Formula & Symmetry & System & Theory & Remark & Result & lab value \\
\hline
γ-Mg$_2$GeO$_4$ & - & uniaxial strain ∥ [001]: +3%, transverse dimensions constant & rigid-ion Morse (force field) & - & energy relative to the unstrained cell 6.891 meV/atom; uniaxial stress, positive in tension 6.771 GPa & - \\
tetragonal AlNiCo$_2$ & P4/mmm, no. 123 & - & EAM (force field) & doubtful: it relaxed to a cell whose proportions differ from the given one's by over 8%; without LO-TO splitting & top optical phonon 332 cm-1 & - \\
orthorhombic Al$_3$NPAs & Imm2, no. 44 & - & LDA (VWN) & - & theoretical smallest direct gap 0.423 eV & - \\
rhombohedral IrRbS$_2$ & R$\bar{3}$m, no. 166 & - & r²SCAN & - & lattice constant a 3.735 Å; lattice constant c 21.00 Å; density 6.712 g/cm³; mean distance to the nearest neighbour 2.623 Å & - \\
tetragonal Ga$_4$GeSb$_2$Te & I$\bar{4}$2m, no. 121 & - & MACE-MPA-0 (machine-learned potential) & - & energy of formation -0.2 eV/atom & - \\
rhombohedral CoTlF$_6$ & R$\bar{3}$, no. 148 & - & PET-OMat-S (machine-learned potential) & - & volume 14 Å³/atom & - \\
orthorhombic Ga$_3$Sr$_2$Ge & Pmm2, no. 25 & - & r²SCAN & - & energy of formation -0.6 eV/atom & - \\
rhombohedral Ga$_5$As$_3$Sb$_2$ & R3m, no. 160 & - & HISS & - & volume 25 Å³/atom & - \\
orthorhombic In$_2$Sc$_2$LuN$_5$ & Imm2, no. 44 & - & BLYP & doubtful: it includes the strain energy of another functional's geometry & energy of formation -1.1 eV/atom & - \\
trigonal AlGa$_2$AsN$_2$ & P3m1, no. 156 & - & PBEsol & - & elastic constant C33 235.5 GPa; elastic constant C44 25.37 GPa; Poisson's ratio (Hill average) 0.339; Vickers hardness (empirical estimate) 6.330 GPa; longitudinal speed of sound in a polycrystal 5.720 km/s; transverse speed of sound in a polycrystal 2.825 km/s & - \\
fluorite-type CoSi2 & Fm-3m & - & PBEsol & - & shear modulus (Hill average) 81.76 GPa; Young's modulus (Hill average) 215.3 GPa; elastic constant C11 274.0 GPa; elastic constant C12 156.4 GPa; elastic constant C44 102.0 GPa; Poisson's ratio (Hill average) 0.317 & Young's modulus 160 GPa, C11 225 GPa (single crystal, 298 K, ultrasonic), C12 138 GPa (single crystal, 298 K, ultrasonic), C44 84 GPa (single crystal, 298 K, ultrasonic) \\
orthorhombic Ta$_4$C$_3$Si & Pmm2, no. 25 & same cell size and shape as Mo$_4$C$_3$Si & r²SCAN & - & mean distance to the nearest neighbour 2.217 Å; mean distance from the Ta site to its 6 nearest neighbours 2.283 Å & - \\